Simulation summary

At the DFT-LDA level, a neutral strontium vacancy in SrBiAs (space group Cmcm, orthorhombic) (supercell of 30 atoms) (remark: doubtful) shows a density of states within about 0.4 eV of the Fermi level of 0.402 states/eV per atom.
According to r2SCAN meta-GGA, the neutral nickel self-interstitial in BaNi4Au8 (space group I4/mmm, tetragonal) (supercell of 26 atoms) has a density of states within about 0.4 eV of the Fermi level of 0.866 states/eV per atom.